Calculated properties

band alignment in G0W0 (on r2SCAN's bands) run on tetragonal KMgAs (P4/nmm), (100) facet, atoms: as cut finished: ionization energy (G0W0) = 4.96 eV, G0W0 electron affinity = 2.51 eV